| formula | space group | method | result |
|---|---|---|---|
| LaMo3(BO3)4 | R32 | r²SCAN+U | average on-site harmonic force constant for lanthanum 169 N/m; average on-site harmonic force constant for molybdenum 374 N/m; average on-site harmonic force constant for boron 615 N/m; average on-site harmonic force constant for oxygen 336 N/m |
| PuGe3 | Pm-3m | GGA-PBEsol | current-weighted carrier mean free path ℓ (300 K) 3.4 nm; abs((j_↑ − j_↓)/(j_↑ + j_↓)) 0.0 % |